Task: estimate the HSE06 hybrid DFT result for TlInZnSiTe4 (#23) (+0.5% strain applied along the [100] axis) (remark: without LO-TO splitting).
Answer: ω_max(Γ) 357 cm-1

Task: estimate the PET-OMAD-S (machine-learned potential) result for LiCaBN2 (I-4m2).
Answer: ΔEf -1.0 eV atom⁻¹

Task: estimate the r2SCAN meta-GGA result for the Zr-Co compound Zr3Co (#63) ([010], [001] shear strain component = +1.5%) (remark: without LO-TO splitting).
Answer: ω_max(Γ) 217 cm-1

Task: estimate the r2SCAN meta-GGA result for Ga4PNSb2 (#25).
Answer: ΔEf -0.1 eV atom⁻¹